Simulation summary

We ran DFT-LDA on Sn on the In site (SnIn) in indium monobismuthide (space group P-6m2) (on 1 of 18 sublattice sites) (remark: doubtful) and found that its substitutional energy is 0.1 eV. When As on the Sn site (AsSn) in RuSn$_2$ (space group I4/mcm) (on 1 of 16 sublattice sites) is calculated with DFT (r2SCAN), the substitutional energy is 0.0 eV. We ran DFT (r2SCAN) on Ge on the As site (GeAs) in Sc$_4$Sb$_2$AsTe (space group P2/m) (on 1 of 4 sublattice sites) and found that its substitutional energy is 1.2 eV. When Si on the P site (SiP) (site 1 of 2) in ordered YP$_{0.8}$Sb$_{0.2}$ (space group R-3m) (on 1 of 12 sublattice sites) is calculated with DFT (r2SCAN), the substitutional energy is 2.7 eV. We ran hybrid DFT (HSE06) on Bi on the Te site (BiTe) (site 2 of 3) in ordered ZnSe$_{0.5}$Te$_{0.5}$ (space group Cm) (on 1 of 9 sublattice sites) (remark: doubtful: it includes the strain energy of another functional's geometry) and found that its substitutional energy is 2.4 eV. We ran vdW-DF3-opt2 on Sr substituting for Na in NaHf2N3 (space group P-3m1) (1 in 4) (remark: doubtful: it includes the strain energy of another functional's geometry) and found that its substitutional energy is -0.8 eV. We ran SevenNet-0 (machine-learned potential) on Li on the Ag site (LiAg) (12-fold site) in YAg$_8$Al$_4$ (space group C2/m) (on 1 of 16 sublattice sites) and found that its substitutional energy is -0.2 eV. When As on the N site (AsN) (next to 1 Al, 1 Ge and 2 Mg) in MgAl$_2$GeN$_4$ (space group Pm) (on 1 of 16 sublattice sites) is calculated with optB88-vdW (remark: doubtful: it includes the strain energy of another functional's geometry), the substitutional energy is 4.9 eV.